Computed values

formula; space group; system; functional; remark; result
B2PSb; R3m; (11-20) surface, 6.9 Å film; HSE06; doubtful: it includes the strain energy of another functional's geometry; surface energy γ 1.3 J/m²
Cd3Zn2S3Te2; I-4m2; -; r2SCAN; -; E_f -0.7 eV/atom
BaAuSn; Imm2; -; PET-OMat-S (machine-learned potential); -; E_f -0.7 eV/atom
W3MoCr2; P4/mmm; (110) surface, 6.5 Å film; BLYP; -; theoretical electronic band gap 0.0 eV
Ba4Ag2N; -; (010)-oriented film, roughly 12 angstroms thick, using the ordered phase's crystallographic axes, outermost barium atoms replaced by calcium; GAM; -; density of states within about 0.2 eV of the Fermi energy 0.872 states/eV per atom
BaGaAl; P-6m2; -; PBEsol; -; V/N 29 Å3/atom
Hf3Ir2Au3; P-62m; neutral Ir vacancy, 24-atom cell; MS1; -; density of states within about 0.4 eV of the Fermi energy 0.537 states/eV per atom
La3Cu4AlIn3; R3m; -; PET-OMat-S (machine-learned potential); -; E_f -0.3 eV/atom
Na2CdSTe; P3m1; nitrogen-on-sulfur substitution, with 16.7% nitrogen; r²SCAN+rVV10; -; "total spin magnetic moment of the cell 1 μB; max. atomic spin moment m_s 0.794 μB"
Ba2La6Te5S3; Imm2; -; PBEsol; -; "density of states within about 0.4 eV of the Fermi energy 0.519 states/eV per atom; enthalpy of mixing ΔH_mix from the Cmmm end members BaLa3Te4 and BaLa3S4 96.91 meV atom⁻¹"
MgZnSe2; Pmc21; -; PBEsol; -; theoretical direct gap E_g,dir 1.813 eV
RhAuIn4; -; (101)-oriented film, ~7 Å thick ({111} of the parent cubic lattice); v2-sregTM; -; work function Φ 4.1 eV
LaIrSn3; I4mm; (100) surface, 4.8 Å film; r2SCAN; -; work function Φ 4.1 eV
KPbIrH6; P3m1; Sn substituting for Ir, 12.5% Sn; RS-DDH; -; "theoretical maximum bandgap in the neighbourhood of the Fermi energy 1.593 eV; total spin magnetic moment of the cell 1 μB; max. atomic spin moment m_s 0.099 μB"
Cr4N; Fdd2; (0 1 0) surface, thickness t = 9.2 Å; PBEsol; -; theoretical electronic band gap 0.0 eV
Cs3KNiO4; Cm; -; PET-OMat-S (machine-learned potential); -; "v_t (polycrystal) 1.590 km/s; θ_D from the mean sound velocity 181.5 K"
V5Al2; C2/m; (100) surface, 4.6 Å film; LDA; -; work function Φ 4.0 eV
Li2Nb2Se3S; P3m1; -; r2SCAN; -; "theoretical maximum bandgap in the neighbourhood of the Fermi energy 0.744 eV; theoretical gap between the highest occupied and lowest unoccupied levels 0.744 eV"
Ca2N2I; C2/c; (0 1 0) surface, thickness t = 6.1 Å; HSE06; doubtful: this k-mesh is coarse for a metal; work function Φ 2.3 eV
Y5CS5; P-1; -; LDA; -; density of states within about 0.4 eV of the Fermi energy 0.203 states/eV per atom
beta1-Ni3Si; -; beryllium-on-nickel substitution, 1 out of 24; HSE06; -; density of states within about 0.4 eV of the Fermi energy 0.229 states/eV per atom
TiTaMoCo; F-43m; (1 1 0) surface, thickness t = 4.3 Å; PBEsol; doubtful; density of states within about 0.2 eV of the Fermi energy 0.895 states/eV per atom
Sc6SiAs2Se3; C2/m; -; HSE06; -; density of states within about 0.4 eV of the Fermi energy 0.274 states/eV per atom
Hf2Ni12Si7; P-3; As substituting for Si (6-fold site), 1 in 14; MS-B86bl; doubtful: it includes the strain energy of another functional's geometry; substitution energy 0.3 eV